Computed values

- FeUCl6 (space group C2/m): r2SCAN+U+rVV10 computed minimum direct band gap 1.02 eV, bandgap calculated with spin–orbit coupling (SOC) 0.90 eV
- monoclinic Eu2Mo3O12: hybrid DFT (HSE06) computed minimum direct band gap 3.13 eV
- CsHBr2 (space group I4/mcm): hybrid DFT (HSE06) computed minimum direct band gap 5.83 eV, bandgap calculated with spin–orbit coupling (SOC) 5.64 eV, computed smallest direct gap including spin–orbit coupling (SOC) 5.64 eV
- ZnFe2(AsO4)2(OH)2 (space group P21/c): hybrid DFT (HSE06) computed minimum direct band gap 4.15 eV